Calculated properties

crystal; method; nearest-neighbour distance to Cu at the saddle point for the most facile hop [Å]; height above the topmost atom of the clean surface at the saddle point of the lowest-barrier hop [Å]; atoms-in-molecules (AIM) charge at the saddle point of the minimum-barrier hop [e]; adatom local spin magnetic moment, magnitude, by Hirshfeld analysis at the saddle of the minimum-barrier hop [μB]
single adsorbed aluminum atom on (110)-oriented copper strained 1.5% in biaxial tension; r2SCAN+rVV10; 2.31; 1.10; 1.11; 0.00